Calculations on Ca2KCsSb2 in P4mm with GGA-PBEsol yield a S-wave velocity of the polycrystalline material of 1.567 km/s and a Debye temperature derived from elastic moduli of 152.3 K.
Calculations on Na4AgCl5 in Immm with r²SCAN yield a Debye temperature derived from elastic moduli of 273.9 K.